DFT results

cubic HgBe26Se27 (F-43m, #216) by r²SCAN -> calculated VBM–CBM gap 3.0 eV
monoclinic ZnBeSi2N4 (Pc, #7) by DD-RSH-CAM with spin-orbit coupling -> calculated VBM–CBM gap 6.8 eV
Na8Sr (I4/mmm) by r²SCAN -> calculated VBM–CBM gap 0.0 eV
BeO (F-43m) by HSE06 -> calculated VBM–CBM gap 8.7 eV; vs lab value: BeO (P63mc): band gap 10.5 eV
rhombohedral CsAuZn2 (R3m, #160) by rev-vdW-DF2 -> calculated VBM–CBM gap 0.0 eV
rhombohedral Hf2Zn3Al (R-3m, #166) by r²SCAN -> calculated VBM–CBM gap 0.0 eV
tetragonal Ga4SnSb2Te (I-4, #82) by HSE06+D3 -> calculated VBM–CBM gap 0.7 eV
orthorhombic Ca7PbTi16O40 (Fmm2, #42) by r²SCANh -> calculated VBM–CBM gap 3.9 eV
orthorhombic Sc2GeTe4 (Imma, #74) by HSE06 -> calculated VBM–CBM gap 1.0 eV
CrSb3C8N8H20F24 (P1) by HSE06 -> calculated VBM–CBM gap 3.0 eV
orthorhombic Ca23BiGe4O32 (Amm2, #38) by HSE06 -> calculated VBM–CBM gap 0.9 eV
orthorhombic CuGaSeS (I212121, #24) by HSE06 -> calculated VBM–CBM gap 1.8 eV; vs lab value: CuGaSeS (I-42d): optical gap 1.92 eV (absorption)